DFT results

Ba₃Ir₂O₉ in P6₃/mmc, No. 194 | r2SCAN | bulk modulus: 76 GPa
ordered Hf₀.₅Zr₀.₅O₂ in P1̄, No. 2 | r2SCAN | calculated band gap: 4.99 eV
CaMn₂Si₄O₁₂ in P1̄, No. 2 | r2SCAN+U+rVV10 | bulk modulus: 78 GPa
ScHfAsP in P63/mmc | r2SCAN+rVV10 | bulk modulus: 119 GPa
Cs2GeSe3 in C2/m, (110) surface | r2SCAN (remark: perhaps lowered by a distortion) | surface energy: 0.16 J/m²
Nb₂AuSi₂Sb₂ in P4̄m2, No. 115 | r2SCAN | bulk modulus: 118 GPa
Cu₂ZnSiTe₃S in Cm, No. 8 | r2SCAN | bulk modulus: 62 GPa
WPt₃ in R3̄m, No. 166 | r2SCAN | net moment: 0.00 μB per atom
gallium oxide in R3̄m, No. 166, spin polarisation off | r2SCAN+rVV10 | calculated least direct gap: 1.35 eV [measured: Ga2O3 (β, C2/m): smallest direct gap 4.9 eV (ARPES)]
K₄₇Mg₈Hg₂I₆₃ in Pmm2, No. 25 | r2SCAN+rVV10 | volume: 44.5 Å³ per atom
Co18Ni14IrCu11 in R-3m, (0001) surface | RPBE | adsorption energy of CO by RPBE: -2.09 eV
Fe₉Co₁₇Al₆ in Fm3̄m, No. 225, isolated Cu solute atom | r2SCAN | heat of solution of Cu: 0.77 eV | heat of solution of Cu at saturation: 0.77 eV | change of volume by one atom of Cu: 1.3 Å³ | excess of the heat at saturation over that from the element: 0.00 eV
Th₃SiS₈ in I4̄2m, No. 121 | r2SCAN+rVV10 | volume: 23.9 Å³ per atom
Cs₂LiGaAs₂ in Ibam, No. 72, start: r²SCAN | GW (G0W0@r2SCAN) | calculated band gap: 2.07 eV
Pb₃TiO₅ in P2₁, No. 4 | HSE06 | volume: 18.9 Å³ per atom
KZn₇Pd₇NbF₄₈ in P1, No. 1 | PBEsol | shear modulus: 22 GPa | Young's modulus: 53 GPa